Calculated properties

[r²SCAN with a full core hole] amorphous InGaZnO4 of low density (5.53 g/cm³), O atom (of a hydroxyl; neighbours Ga at 1.90 Å (which has 5 O), Zn at 2.10 Å (4 O), Zn at 2.13 Å (4 O); H at 0.993 Å; 0.99 Å from the defect) at interstitial H (charge +1; as a hydroxyl; nearest metals Ga at 2.3 Å, Zn at 2.4 Å, Zn at 2.5 Å, Zn at 2.5 Å and Ga at 2.9 Å), 1 eV broadening, energy scale calibrated to ZnO's measured peak (remark: not checked against measurements; a learned potential made the glass): O K-edge XANES peak cross-section (only peak) = 1.67 Mb